Simulation summary

[PET-MAD-S 1.6 (machine-learned potential)] Be2SiCN4 (space group No. 24) (remark: doubtful: the cell and its end members may not have kept one structure): mixing energy relative to BeCN2 and BeSiN2 in the I-42d structure = 186.9 meV per atom